We ran r2SCAN+SOC on Y6Cu4AgAu (I4/mmm) and found that its formation energy per atom is -0.38 eV per atom.
When CoNi5 (Cmmm) is calculated with r2SCAN+rVV10, the formation energy per atom is 0.00 eV per atom.